First-principles data

Crystal & Symmetry & System & Functional & Remark & γ$_{surf}$ [J m-2] \\
\hline
triclinic Ba$_8$O$_{47}$Pt$_8$SeTe$_8$(001) slab & P1, no. 1 & - & r2SCAN & - & 0.8 \\
orthorhombic Ag$_2$CsIn(001) slab & Pmmn, no. 59 & - & r2SCAN & - & 0.2 \\
orthorhombic CdInIr(110) slab & Pmmm, no. 47 & - & r2SCAN & - & 1.2 \\
trigonal Be$_2$InZr$_2$(10$\bar{1}$2) slab & P$\bar{3}$m1, no. 164 & - & r2SCAN & perhaps lowered by a distortion & 0.2 \\
rhombohedral Pb$_3$Te$_4$(01$\bar{1}$8) slab & R$\bar{3}$m, no. 166 & - & r2SCAN+rVV10 & perhaps lowered by a distortion & 0.3 \\
orthorhombic InO$_4$V(112) slab & - & - & r2SCAN & - & 0.8 \\
tetragonal Au$_2$Sc(110) slab & I4/mmm, no. 139 & - & r2SCAN & - & 1.2 \\
Ba3Ge5 & Cmcm & (110) surface & r2SCAN & - & 0.6 \\
orthorhombic Al$_9$Ca$_3$Ni$_2$(031) slab & Immm, no. 71 & ISPIN = 1 & r2SCAN+rVV10 & - & 1.2 \\
monoclinic AsNaS$_2$(120) slab & P2$_1$/c, no. 14 & - & r2SCAN & - & 0.2 \\
tetragonal BiGa$_3$Se$_2$(110) slab & I4/mmm, no. 139 & - & RPBE & perhaps lowered by a distortion & 0.0 \\
orthorhombic Co$_3$Ga$_2$Ge(100) slab & Cmmm, no. 65 & ISPIN = 1 & r2SCAN & - & 1.1 \\
Tb3Ni6Al2 & Im-3m & (510) surface, no spin & r2SCAN & - & 1.7 \\
B1 OZn(100) slab & - & - & r2SCAN & - & 0.8 \\
Hf3Si & P42/n & (101) surface & r2SCAN+rVV10 & - & 2.3 \\
monoclinic GaN$_3$Ti$_6$(30$\bar{1}$) slab & P2$_1$/m, no. 11 & - & r2SCAN & - & 1.8 \\